Simulation summary

- NbSnSe4 (C2/m, no. 12): rev-vdW-DF2 calculated bandgap energy 0.00 eV
- stannite Cu2CdSnS4 (I-42m), Te substituting for Cu, 1 in 8: GGA-PBEsol (remark: doubtful) total spin magnetic moment of the cell 0.396 Bohr magnetons, maximum local spin moment 0.081 Bohr magnetons
- Y3Zn4Al7 (C2/m, no. 12): LDA DOS within ~0.4 eV of EF 0.370 states/eV per atom
- TiAlNb2C4(010) surface (C2/m, no. 12), d_slab = 6.2 Å: HSE12s (remark: doubtful: it includes the strain energy of another functional's geometry) surface energy σ 3.39 J/m^2
- BaCaAg2SeTeF2 (Imm2, no. 44): r²SCAN alloy formation enthalpy from the P4mm parent compounds Ba2Ag2SeTeF2 and Ca2Ag2SeTeF2 16.57 meV atom⁻¹
- Pt2Ni (I4/mmm), (001) surface, 22.0 Å film: r²SCAN electron work function 5.48 eV
- NaCd2InS4 (I-42m), (100) surface, 6.0 Å film: LDA conduction band minimum below the vacuum level 4.13 eV
- Ca2LaAg2Ge2, (11-20) thin film, slab thickness of about 11 Å, indexed in the ordered cell, Ag atoms nearest the surface replaced with Li: r²SCAN DOS within ~0.2 eV of EF 0.418 states/eV per atom